Computed values

BaSr7Ge16 [Pm] by DFT-PBEsol => mean bond length between the Ge site and its 3 nearest neighbours 2.564 angstrom